DFT results

Formula & Symmetry & Case & Theory & Remark & Result \\
\hline
K/1H-MoSe2 free-standing monolayer with a four-Se vacancy cluster made of two adjacent empty columns (one K atom) & - & - & rev-vdW-DF2 on r2SCAN+rVV10 geometries & the same calculation in r2SCAN+rVV10 missed its lab check & binding energy at the global-minimum site with respect to the free atom, positive if bound 2.60 eV; energy at the penetration transition state, referenced to the free atom -0.89 eV; energy at the most stable site relative to an adatom on the pristine sheet -1.33 eV; transition-state energy of through-layer migration, adatom on the pristine layer as reference 0.38 eV \\
InGaZnO4 in the amorphous phase & - & O atom (bonded to 3 In and 1 Zn; 3.45 Å from the defect) at an O vacancy holding two H (charge +2; as one H on metal and a hydroxyl; the missing O was bonded to 2 Ga and 1 Zn; nearest metals Ga at 1.8 Å, Ga at 1.9 Å, Zn at 2.5 Å, Zn at 3.9 Å and Ga at 3.9 Å) & r2SCAN & such values missed their lab check; a learned potential made the glass & ¹⁷O QCC (C_Q) -2.52 MHz; quadrupolar asymmetry parameter ηQ 0.63 \\
NH2-terminated α-cristobalite SiO2(101) (4.9 NH2/nm²) & - & band of the bend of NH bonded to Hf and Si (one mode per cell) at the reacting site after the step N-H* + Hf(NEtMe)4 → N-Hf(NEtMe)3* + HNEtMe, 1.6 nm² cell & r2SCAN+rVV10 & one of several forms of this termination; the product may have lower forms & contribution of the assigned motion to the band 63 % \\
HF-covered GaAs(110) (0.7 HF/nm², initially bare) & - & 1.35 nm² cell & HSE06//r2SCAN+rVV10 & r2SCAN+rVV10 missed its lab check on level shifts & change in vacuum level on surface modification, aligned to the potential in the slab interior 0.22 eV \\
bare W(110) & - & reaction Ru(EtCp)(NC4H4) → Ru(EtCp)* + NC4H4* (Ru(EtCp)(NC4H4) = (ethylcyclopentadienyl)(pyrrolyl)ruthenium), 1.13 nm² cell, gas at 10 Pa & transition-state theory on optB88-vdW//r2SCAN+rVV10 & r2SCAN+rVV10 missed its lab check on sticking probabilities; a higher saddle may lie on the way; crowded by its periodic images; the adsorbed molecule has a nearly broken bond; the product can fall back, so it assumes a further step that takes 1 s & common logarithm of the net per-site reaction rate in s⁻¹ at 150 °C, competition from other reactions ignored -3.9; common logarithm of the net per-site reaction rate in s⁻¹ at 250 °C, competition from other reactions ignored -3.2; common logarithm of the net per-site reaction rate in s⁻¹ at 350 °C, competition from other reactions ignored -2.7; common logarithm of the net per-site reaction rate in s⁻¹ at 450 °C, competition from other reactions ignored -2.3 \\
Si(100)-(2×1), with one Cl on each dimer atom & - & etch step (*Si)2(*SiCl)Si• + CF4(g) → (*Si)2(*SiCl)SiF + CF3(g) (the dangling bond taking F from CF4), 1.18 nm² cell & transition-state theory on HSE06-D3(BJ)//r2SCAN+rVV10 with a ωB97M-V cluster correction & r2SCAN+rVV10 missed its lab check on barriers; semilocal DFT tends to lower or remove radicals' barriers & log10(r/s⁻¹) for barrier crossing per vacant site from the gas at 1 Torr and 25 °C -20.5; log10(r/s⁻¹) for barrier crossing per vacant site from the gas at 1 Torr and 250 °C -10.1; log10(r/s⁻¹) for barrier crossing per vacant site from the gas at 1 Torr and 600 °C -4.4; log10 of the forward rate constant (s⁻¹) at 25 °C, starting from the adsorbed reactant -12.1 \\
bulk ZrF4 & C2/c & etch reaction ZrF4(s) + NH3(g) → ZrF4(NH3)(g) & ωB97M-V//r2SCAN+rVV10 & only r2SCAN+rVV10 has a lab check's verdict & total reaction energy per atom removed 1.57 eV \\
N_2O≡Si dangling bond near the Si(001)/Si2N2O interface & - & 3.5 Å into the amorphous Si2N2O from interface 1, total charge 0, reaction: Si• + HCl → Si-Cl + H & LC-ωPBE & one path at one site in one model; an end point may not be fully relaxed; not checked against measurements & ΔE(∞), reactants and products each at infinite separation 0.86 eV \\
Ga–P bond cleavage in GaCl2(H2O)-PH2 (a cluster model of GaP) by H3PO4 in aqueous solution & - & 3 further explicit waters, etchant at 1 mol/L, an alternative to the lowest path found, a path on which the metal first binds the new group & ωB97M-V/SMD//B3LYP-D4 & this method missed its lab check; the metal has fewer neighbors than in many solids, so may react far more easily than its film; the metal may hold too few waters; ωB97M-V's barriers on metals are below measured ones & ΔG‡ at 25 °C (maximum rise in G from the reactants or any prior minimum) 56.8 kJ mol⁻¹ \\
wz-GaN with a cation-site Y concentration of 8.33% & - & (0001) film at +2% biaxial strain, one quasi-random Ga44Y4N48 cell & PBEsol & not checked against measurements & longitudinal acoustic velocity along c (open circuit) 7.19 km/s \\
perovskite-type LaScO3 & - & (110) film at -2% biaxial strain, space group Pnma, pseudocubic axes a ≤ b & PBEsol & not checked against measurements & unit-cell dimension a 4.038 Å; b-axis lattice constant 4.038 Å; c lattice parameter 3.947 Å; volume per formula unit 64.29 Å^3; mean octahedron–anion–octahedron bond angle 147.9 degrees; largest cell-angle deviation Δθ_max from 90° 2.6 degrees \\
β-Si3N4(0001) termination carrying 6.0 NH2 + 6.0 NH per nm² & - & F atom (bonded to C; 2.2 Å above the adsorbate-free surface's top heavy atom; one of 3 alike) of intact adsorbed hexafluoroacetylacetone (enol), coverage 0.67 per nm² & PBEsol ΔSCF on r2SCAN+rVV10 geometries & its lab check passed, but had no case like this; at best metastable, as a reacted form is lower & F 1s core-electron binding energy (CEBE) from the adsorbate-free substrate's vacuum level on a scale anchored to one measured line 691.22 eV \\